First-principles data

According to HSE, Ge3SiO8 (C2/m) has a computed maximum gap around the Fermi energy of 4.245 eV and a computed gap between the highest occupied and lowest unoccupied levels of 4.245 eV. Experimentally, SiO2 (amorphous) has an electron affinity of 0.9 eV (298 K). At the LDA level, the α-quartz silicon dioxide (0001) surface (P3_221, trigonal) (5.5 Å film) shows an E_vac − E_CBM of 5.12 eV. According to GGA-PBE, the ordered Hf0.5Zr0.5NiSn (11-20) surface (R3m, rhombohedral) (4.3 Å film) has a computed smallest direct gap of 0.372 eV. According to GGA-PBE, the intermetallic HfZr2Ni3Al3 (010) surface (Amm2, orthorhombic) (5.9 Å film) has a specific surface energy of 2.12 J/m2. At the PBE+D3 level, the (11-20) surface of Ge3C (P3m1) (8.9 Å film) shows an E_vac − E_CBM of 4.32 eV. At the PET-MAD-S 1.6 (machine-learned potential) level, Ga4Al2Sb3N3 (Pm) shows a highest zone-center phonon frequency of the computed cell of 730.7 cm^-1. According to r²SCAN, the intermetallic IrPt (010) surface (Pmmn, orthorhombic) (11.6 Å film) has an E_vac − EF of 5.66 eV. According to GGA-PBEsol, InGa2Al3As2P4 (P1, triclinic) has a computed bandgap of 1.29 eV. According to GGA-PBE, BaZrAl4Si3Ge (Pm, monoclinic) has a mass density of 3.848 g/cm3, an average nearest-neighbour interatomic distance of 2.586 angstrom, a lattice parameter along the a axis of 6.955 angstrom, a unit cell dimension b of 4.196 angstrom, a lattice constant c of 7.295 angstrom and a conventional unit-cell parameter β of 90.42 °. According to GGA-PBE, a selenium atom occupying a carbon lattice site in WC-type tantalum monocarbide (1 in 18) has a density of states N(E) averaged over approximately EF ± 0.4 eV of 0.619 states/eV per atom. According to revPBE+D3(BJ), a nanosheet of In6Se5S (Cm, monoclinic) (2 layers) (remark: doubtful) has a valence band maximum below the vacuum level of 5.71 eV. According to PBEsol+D3(BJ), the Cd2ZnS2Se (100) surface (Imm2, orthorhombic) (8.1 Å film) has a computed bandgap of 1.72 eV. According to rev-vdW-DF2, ordered W0.25Mo0.75Se2 (Pmm2, orthorhombic) has a formation energy per atom of -0.65 eV/atom. At the GGA-PBEsol level, a (010) surface slab of intermetallic Li2Ga (about 9 Å thick) shows a computed bandgap of 0.00 eV. According to RPBE, a (10-10) slab of titanium (Ti) (P6/mmm, hexagonal) (5.1 Å film) has a density of states N(E) averaged over approximately EF ± 0.2 eV of 2.037 states/eV per atom. According to r²SCAN, beryllium (Be) (P6_3/mmc, hexagonal) has a density of states N(E) averaged over approximately EF ± 0.4 eV of 0.054 states/eV per atom. According to PBE+D3(BJ), the ordered Na0.5Li0.5Cl (11-20) surface (R-3m, rhombohedral) (7.5 Å film) has an E_vac − E_CBM of 1.85 eV. According to GGA-PBEsol, the rhombohedral antimony (0001) surface (R-3m, rhombohedral) (7.3 Å film) has a specific surface energy of 0.28 J/m2. According to GGA-PBEsol, a sheet of Hf2S3Se has an E_vac − E_CBM of 5.20 eV. At the GGA-PBEsol level, a neutral sulfur monovacancy in a sheet of zirconium(IV) sulfide (ZrS2) (under -0.75% of biaxial strain in its plane, 36-atom cell) shows an E_vac − EF of 5.20 eV. According to GGA-PBE, an indium atom occupying a lead lattice site in altaite (lead(II) telluride) (1 in 16) has a lattice parameter along the a axis of 6.548 angstrom, a ⟨d⟩ from the doped site to its 6 NNs of 3.228 angstrom and a ΔV_atom/V_atom of -0.648 %. According to GGA-PBEsol, a silicon atom occupying an aluminum lattice site (next to 6 Al, 2 Cu and 4 Ni) in intermetallic NiCuAl2 (P2/m, monoclinic) (1 in 16) has an energy of substitution of 0.05 eV. According to LDA, the ordered Ta0.5Nb0.5N (11-20) surface (P-6m2, hexagonal) (4.4 Å film) has an average nearest-neighbour interatomic distance of 2.084 angstrom, a distance between the top and bottom atomic planes of the slab of 2.759 angstrom and a smallest interatomic separation of 2.031 angstrom. At the MACE-MPA-0 (machine-learned potential) level, an indium atom occupying a tin lattice site in cadmium tin phosphide (CdSnP2) (R3m, rhombohedral) (1 in 7) shows an energy of substitution of -0.25 eV.